Computed values

## Cu3Sn2Bi (P63/mmc, No. 194), (10-10)-oriented surface, film thickness 7.3 Å
r²SCAN results
mean distance to the nearest neighbour: 2.553 Å
distance between the film's outermost nuclei: 5.959 Å
shortest distance between two atoms: 2.424 Å